Calculated properties

Ti6Zn2AlIn3 (I4mm)
functional: DFT-PBEsol
density of states N(E) averaged over approximately EF ± 0.4 eV: 0.905 states/eV per atom
polycrystalline shear modulus in the Voigt-Reuss-Hill approximation: 60.31 GPa
Young's modulus E in the Hill approximation: 154.1 GPa
highest Γ-point phonon frequency of the simulation cell: 292.7 cm^-1
E_mix (ref. Ti3ZnAl2 and Ti3ZnIn2, both P4/mmm): 4.974 meV atom⁻¹
Poisson's ratio (Hill): 0.277

trigonal Al8BaY3 (P3m1)
functional: OFR2
density of states N(E) averaged over approximately EF ± 0.4 eV: 0.533 states/eV per atom

tetragonal Ir4Pt (I4/m)
functional: LDA (VWN)
density of states N(E) averaged over approximately EF ± 0.4 eV: 1.075 states/eV per atom

orthorhombic AgGaZr (Amm2)
functional: DFT-r2SCAN
density of states N(E) averaged over approximately EF ± 0.4 eV: 0.576 states/eV per atom
highest Γ-point phonon frequency of the simulation cell: 226.4 cm^-1

tetragonal Ce4Ge3Mn4Si (I4mm)
functional: DFT-PBEsol
density of states N(E) averaged over approximately EF ± 0.4 eV: 2.066 states/eV per atom

cubic Al8NiPt3 (Pm-3m)
functional: r²SCAN+rVV10
density of states N(E) averaged over approximately EF ± 0.4 eV: 0.392 states/eV per atom

orthorhombic B2CoNi2Sc (Cccm)
functional: vdW-DF-cx
density of states N(E) averaged over approximately EF ± 0.4 eV: 0.458 states/eV per atom

orthorhombic Mo6Ta2TiZr (Amm2)
functional: WC
density of states N(E) averaged over approximately EF ± 0.4 eV: 0.870 states/eV per atom

trigonal C6Mo3NbTa2 (P-3m1)
functional: rSCAN
density of states N(E) averaged over approximately EF ± 0.4 eV: 0.447 states/eV per atom

MnW3V8 (P-4m2)
functional: AM05
density of states N(E) averaged over approximately EF ± 0.4 eV: 0.821 states/eV per atom
degree of spin polarisation around EF: 29.65 %
maximum site-projected spin moment: 2.438 μ_B

Mo2WRu3Ni6 (C2/m), -1.2% biaxial strain in the (001) plane
functional: DFT-HSE06
density of states N(E) averaged over approximately EF ± 0.4 eV: 0.533 states/eV per atom
strain energy per atom: 6.470 meV atom⁻¹
average of the two in-plane principal stresses (tension taken as positive): -7.178 GPa

monoclinic Al3AsN2 (Cm)
functional: optPBE-vdW
density of states N(E) averaged over approximately EF ± 0.4 eV: 0.079 states/eV per atom

orthorhombic CdPb3Se6Sn2 (Amm2)
functional: vdW-DF3-opt1
density of states N(E) averaged over approximately EF ± 0.4 eV: 0.078 states/eV per atom

Zr8Pt2AgAu (I4/mmm)
functional: DFT-PBEsol
density of states N(E) averaged over approximately EF ± 0.4 eV: 0.652 states/eV per atom
polycrystalline shear modulus in the Voigt-Reuss-Hill approximation: 52.10 GPa
Young's modulus E in the Hill approximation: 138.7 GPa
highest Γ-point phonon frequency of the simulation cell: 230.9 cm^-1
E_mix (ref. Zr4PtAg and Zr4PtAu, both P4/mmm): -1.195 meV atom⁻¹
Poisson's ratio (Hill): 0.331

monoclinic Ga4Hf5Mo2Ti (Cm)
functional: vdW-DF2
density of states N(E) averaged over approximately EF ± 0.4 eV: 0.494 states/eV per atom

orthorhombic AlMo3Ni3Ti5 (Cmm2)
functional: SG4
density of states N(E) averaged over approximately EF ± 0.4 eV: 0.889 states/eV per atom